Computed values

TiCa4N4 (P-1)
functional: r²SCAN
mean Bader charge (Ca): 1.43 e
mean Bader charge (Ti): 1.91 e
mean Bader charge (N): -1.90 e

CrMo2S4 (C2/c)
functional: HSE06
calculated band gap: 0.8 eV

Al2CuZr8 (P4/mmm)
functional: r²SCAN
volume: 21 Å³ per atom

Co2TeSeBr2 (Pmm2)
functional: r²SCAN+rVV10
electrons per atom (filled shells, Se 4p): 4.4
band centre from the Fermi level (filled shells, Se 4p): -3.65 eV
electrons per atom (filled shells, Br 4p): 5.4
band centre from the Fermi level (filled shells, Br 4p): -3.18 eV

SbSe2 (C2/m)
functional: r²SCAN+rVV10 shifted to the HSE06 gap
refractive index at 589 nm (perpendicular to the ab plane): 3.84
refractive index at 589 nm (along b): 5.02
refractive index at 589 nm (along a): 5.61

Zn3Au2Sc (P6/mmm)
functional: r²SCAN
permittivity at 633 nm (ε1): -2.1
permittivity at 633 nm (ε2): 11

C20H28Na2O26Zn (C2/m)
functional: r²SCAN+rVV10
mean Bader charge (Na): 0.91 e
mean Bader charge (Zn): 1.46 e
mean Bader charge (H): 0.57 e
mean Bader charge (C): 0.68 e
mean Bader charge (O): -1.26 e

La3CaN (Pm-3m)
functional: r²SCAN+rVV10
states at the Fermi level per eV per atom of its element (Ca 3d): 0.69
states at the Fermi level per eV per atom of its element (La 5d): 1.37
states at the Fermi level per eV per atom of its element (La 4f): 0.089
states at the Fermi level per eV per atom of its element (N 2p): 0.10

Na2MnNpCl8 (P2/m)
functional: r²SCAN+U
electrons per atom (filled shells, Mn 3d): 5.2
band centre from the valence band top (filled shells, Mn 3d): -2.96 eV
electrons per atom (filled shells, Np 6d): 2.1
electrons per atom (filled shells, Np 5f): 3.8
band centre from the valence band top (filled shells, Np 5f): -1.72 eV
electrons per atom (filled shells, Cl 3p): 5.5

YFe2Co2B (Cmm2)
functional: r²SCAN
net magnetic moment: 0.0 μB per atom
expt.: YFe2Co2B (P6/mmm): saturation moment per atom 0.917 μB

CeLi8Se6 (R-3)
functional: r²SCAN
field gradient Vzz (Ce): -0.44 ×10²¹ V/m²
field gradient's asymmetry (Ce): 0.00
field gradient Vzz (Se): -1.55 ×10²¹ V/m²
field gradient's asymmetry (Se): 0.29

Zn4Cu5Ca2 (Fmmm)
functional: r²SCAN
states at the Fermi level: 0.41 per eV per atom

IrMn3 (P4/mmm)
functional: r²SCAN
sizes of spin moments (with spin-orbit coupling, Mn): 3.67 μB
net spin moment (with spin-orbit coupling): 3.71 μB per formula unit

VCaF6 (P-1)
functional: r²SCAN+U
net magnetic moment: 0.1 μB per atom

Sc4OsCl4 (C2/c)
functional: r²SCAN
electrons per atom (filled shells, Sc 3d): 1.7
band centre from the valence band top (filled shells, Sc 3d): -2.24 eV
electrons per atom (filled shells, Os 5d): 7.0
band centre from the valence band top (filled shells, Os 5d): -2.40 eV
electrons per atom (filled shells, Cl 3p): 5.5
band centre from the valence band top (filled shells, Cl 3p): -6.06 eV

inverse Heusler AlCoFe2
functional: r²SCAN
reflectance (450 nm): 52 %
reflectance (550 nm): 57 %
reflectance (633 nm): 57 %
reflectance (650 nm): 59 %